{"formula": "AgNCO", "sg": "P-1", "xc": "HSE06+D3", "calculated band gap [eV]": 3.23}
{"formula": "PdNi2InSb", "sg": "P3m1", "case": "+2% biaxial strain in the (0001) plane", "xc": "DFT (PBEsol)", "calculated band gap [eV]": 0.00}